Calculations on bismuth metasilicate [Cmc2_1, orthorhombic] (shear strain of +2.4% between the [001] and [100] directions) with PBE+D3 yield a calculated band gap of 2.65 eV.